First-principles data

Calculations on MoCr2ZrN4 (P3m1) (P3m1 site ordering, fraction of unlike pairs = 6%) with MACE-MPA-0 (machine-learned potential) yield a volume of 9.9 Å³/atom.

With SevenNet-l3i5 (machine-learned potential), we obtain for AlGa2InO6 (Cm) (+3% uniaxial deformation along [010], cell otherwise fixed) an energy relative to the unstrained cell of 8.723 meV/atom and a uniaxial stress, positive in tension of 7.924 GPa.